{"formula": "organosilicate glass (SiCOH) with CH3/Si = 1/3 (Si30C10O55H30 model)", "case": "reaction Si-O + H2S → Si-SH + H-O of one molecule with one Si-O bond, at one 1.63 Å bond picked for a low product, with the attacked Si bonded to 3 O and 1 C, and the leaving O to 2 Si at an angle of 151° to the bond, in the product", "xc": "r2SCAN+rVV10", "remark": "the glass is a bond-switching model", "distance between the attacked Si and the leaving O [Å]": 4.00, "Si–S_mol distance at the attacked Si [Å]": 2.16, "internuclear distance r from the transferred H to the S of the attacking molecule [Å]": 2.34, "separation between the departing oxygen and the hydrogen being transferred [Å]": 0.97}
{"formula": "Si(111) with each topmost Si atom capped by a single OH group", "case": "band of the Si-O stretch of OH bonded to Hf and Si (2 modes per cell) at the reacting site after the step O-H* + HfCl4 → O-HfCl3* + HCl, 1.2 nm² supercell", "xc": "rev-vdW-DF2", "remark": "an idealized termination; the product may have lower forms", "average length of the stretching bonds [Å]": 1.742}